First-principles data

DFT (r2SCAN) gives a (010)-oriented BaCaCoN2 surface (space group C2/m) (BaCaCoN2-terminated, with BaCaCoN2 beneath) a surface relaxation Δz of the outer Ba atoms (relative to the slab center, outward positive) of 0.12 Å, a surface relaxation Δz of the outer Ca atoms (relative to the slab center, outward positive) of -0.04 Å and a surface relaxation Δz of the outer Co atoms (relative to the slab center, outward positive) of -0.12 Å.

DFT (r2SCAN) gives a (101)-oriented Hf2NiRuSb2 surface (space group I-42d) (terminated by a half layer of HfSb, with Ru, HfSb and Ni beneath) a surface relaxation Δz of the outer Hf atoms (relative to the slab center, outward positive) of -0.25 Å and a surface relaxation Δz of the outer Sb atoms (relative to the slab center, outward positive) of 0.07 Å.

DFT (r2SCAN) gives a (10-14)-oriented MgCN2 surface (space group R-3m) (N-terminated, with MgC beneath) a surface relaxation Δz of the outer N atoms (relative to the slab center, outward positive) of -0.28 Å.

DFT (r2SCAN) gives a (10-10)-oriented Hf2(CN2)N2 surface (space group P-3m1) (terminated by a half layer of CN2, with HfN beneath) a surface relaxation Δz of the outer C atoms (relative to the slab center, outward positive) of -0.32 Å.

DFT (r2SCAN) gives a (101)-oriented Tm3Fe4Ge4 surface (space group Immm) (terminated by a half layer of Tm, with Tm and Ge beneath) a surface relaxation Δz of the outer Tm atoms (relative to the slab center, outward positive) of -0.43 Å.

r2SCAN+rVV10 gives a (101)-oriented Ba3Zr2Se7 surface (space group I4/mmm) (terminated by a half layer of Ba, with Se beneath) a surface relaxation Δz of the outer Ba atoms (relative to the slab center, outward positive) of -0.63 Å.

DFT (r2SCAN) gives a (010)-oriented AgZnPS4 surface (space group Pna21) (ZnS-terminated, with S beneath) a surface relaxation Δz of the outer Zn atoms (relative to the slab center, outward positive) of -0.99 Å and a surface relaxation Δz of the outer S atoms (relative to the slab center, outward positive) of -0.47 Å.

DFT (r2SCAN) gives the (001) surface of CaMnFeP2 (space group I-4m2) (ending in half a plane of Ca over P) a surface relaxation Δz of the outer Ca atoms (relative to the slab center, outward positive) of -0.38 Å.

r2SCAN+U gives a (110)-oriented CaCoSi2O6 pyroxene surface (terminated by O (out of SiO2), with SiO (out of SiO2) and O beneath) a surface relaxation Δz of the outer O atoms (relative to the slab center, outward positive) of -0.40 Å.

DFT (r2SCAN) gives a (10-12)-oriented SrAgP surface (space group P63/mmc) (AgP-terminated, with 2 Sr beneath) a surface relaxation Δz of the outer Ag atoms (relative to the slab center, outward positive) of -0.10 Å and a surface relaxation Δz of the outer P atoms (relative to the slab center, outward positive) of -0.23 Å.

DFT (r2SCAN) predicts that the (101) surface of YRh4ZnIn2 (space group P4/mmm) (ending in half a plane of YZn over Rh) has a surface relaxation Δz of the outer Zn atoms (relative to the slab center, outward positive) of -0.35 Å and a surface relaxation Δz of the outer Y atoms (relative to the slab center, outward positive) of -0.06 Å.

DFT (r2SCAN) predicts that a (001)-oriented CaIr2Ge2 surface (space group I4/mmm) (terminated by a half layer of Ca, with Ge beneath) has a surface relaxation Δz of the outer Ca atoms (relative to the slab center, outward positive) of -0.39 Å.

DFT (r2SCAN) gives a (111)-oriented SrRh2Ga2 surface (space group Fddd) (Sr-terminated, with Ga beneath) a surface relaxation Δz of the outer Sr atoms (relative to the slab center, outward positive) of -0.19 Å.

DFT (r2SCAN) gives the (10-12) surface of Zr4SiC3 (space group P63/mmc) (ending in half a plane of Zr over C, Si, half a plane of Zr, ZrC, half a plane of Zr, Zr, 2 C, C, Si, Zr, half a plane of Zr and ZrC) a surface relaxation Δz of the outer Zr atoms (relative to the slab center, outward positive) of -0.15 Å.

DFT (r2SCAN) gives the (110) surface of YAu (space group Cmcm) (ending in Y over Au) a surface relaxation Δz of the outer Y atoms (relative to the slab center, outward positive) of -0.24 Å.

DFT (r2SCAN) predicts that a (110)-oriented FeNi8 surface (space group I4/mmm) (terminated by 3 Ni, with FeNi2 beneath) has a surface relaxation Δz of the outer Ni atoms (relative to the slab center, outward positive) of -0.05 Å.

DFT (r2SCAN) gives a (001)-oriented Ba2Ga2SiO7 surface (space group P21) (BaO-terminated, with GaO beneath) a surface relaxation Δz of the outer O atoms (relative to the slab center, outward positive) of -0.13 Å and a surface relaxation Δz of the outer Ba atoms (relative to the slab center, outward positive) of -0.09 Å.

DFT (r2SCAN) gives a (010)-oriented Ag2TeO3 surface (space group P21/c) (O-terminated, with Ag beneath) a surface relaxation Δz of the outer O atoms (relative to the slab center, outward positive) of -0.16 Å.

DFT (r2SCAN) gives a (100)-oriented Tb3InS6 surface (space group Pnnm) (S-terminated, with a half layer of Tb, TbS and 2 S beneath) a surface relaxation Δz of the outer S atoms (relative to the slab center, outward positive) of -0.07 Å.

DFT (r2SCAN) predicts that the (100) surface of NdN (space group Fm-3m) (ending in NdN over NdN) has a surface relaxation Δz of the outer Nd atoms (relative to the slab center, outward positive) of -0.07 Å and a surface relaxation Δz of the outer N atoms (relative to the slab center, outward positive) of -0.17 Å.

DFT (r2SCAN) predicts that a (001)-oriented ordered inverse spinel Mg2SnO4 surface (space group P4122) (terminated by a half layer of Mg, with MgSnO4 beneath) has a surface relaxation Δz of the outer Mg atoms (relative to the slab center, outward positive) of -0.83 Å.

DFT (r2SCAN) predicts that a (11-2)-oriented La(SO4)Cl surface (space group P21/c) (O-terminated, with O beneath) has a surface relaxation Δz of the outer O atoms (relative to the slab center, outward positive) of -0.32 Å.

DFT (r2SCAN) predicts that a (101)-oriented KRh2P2 surface (space group I4/mmm) (terminated by a half layer of K, with Rh beneath) has a surface relaxation Δz of the outer K atoms (relative to the slab center, outward positive) of 0.01 Å.

r2SCAN+U predicts that the (001) surface of BaFe4InO7 (space group P21) (ending in O over Fe, O and Fe) has a surface relaxation Δz of the outer O atoms (relative to the slab center, outward positive) of -0.48 Å.

r2SCAN+rVV10 predicts that a (210)-oriented Y3AlC3 surface (space group Pmma) (Y3AlC3-terminated, with Y3AlC3 beneath) has a surface relaxation Δz of the outer Y atoms (relative to the slab center, outward positive) of -0.06 Å and a surface relaxation Δz of the outer Al atoms (relative to the slab center, outward positive) of -0.10 Å.

DFT (r2SCAN) gives the (100) surface of ZnAl2Se4 (space group I-4) (ending in half a plane of Se over ZnAl2) a surface relaxation Δz of the outer Se atoms (relative to the slab center, outward positive) of 0.11 Å.

DFT (r2SCAN) gives a (10-10)-oriented WB4 surface (space group P63/mmc) (WB4-terminated, with WB4 beneath) a surface relaxation Δz of the outer W atoms (relative to the slab center, outward positive) of -0.12 Å and a surface relaxation Δz of the outer B atoms (relative to the slab center, outward positive) of -0.08 Å.

DFT (r2SCAN) predicts that the (100) surface of Pd5CdP (space group P4/mmm) (ending in half a plane of Pd2Cd over Pd3P) has a surface relaxation Δz of the outer Pd atoms (relative to the slab center, outward positive) of -0.17 Å and a surface relaxation Δz of the outer Cd atoms (relative to the slab center, outward positive) of -0.06 Å.

DFT (r2SCAN) predicts that a (100)-oriented Sr2Ta2O7 surface (space group Cmcm) (Sr2Ta2O7-terminated, with Sr2Ta2O7 beneath) has a surface relaxation Δz of the outer Sr atoms (relative to the slab center, outward positive) of -0.13 Å and a surface relaxation Δz of the outer Ta atoms (relative to the slab center, outward positive) of -0.12 Å.

DFT (r2SCAN) gives the (001) surface of MgP2 (space group P43212) (ending in Mg over P) a surface relaxation Δz of the outer Mg atoms (relative to the slab center, outward positive) of -0.46 Å.

r2SCAN+rVV10 gives a (110)-oriented alpha-BeBr2 surface (Br-terminated, with Br and 2 Be beneath) a surface relaxation Δz of the outer Br atoms (relative to the slab center, outward positive) of 0.03 Å.

r2SCAN+rVV10 gives a (010)-oriented Ba4InO surface (space group Cmcm) (terminated by 2 Ba, with In beneath) a surface relaxation Δz of the outer Ba atoms (relative to the slab center, outward positive) of 0.08 Å.